Calculated properties

crystal; case; method; remark; solution energy (taking up fluorite CeO2 and giving off monoclinic HfO2) [eV per Ce]; absolute difference in vacuum-level step between the doped and undoped films [eV]
a free-standing (101) film of 6 cation layers cut from tetragonal (P42/nmc) HfO2; indexed on a 3.6 × 3.6 × 5.2 Å cell, bare, doped with 1 Ce for Hf per 45 Å² cell, dopants in the middle layers; PBEsol on r2SCAN+rVV10 geometries; not checked against measurements; 0.320; 0.01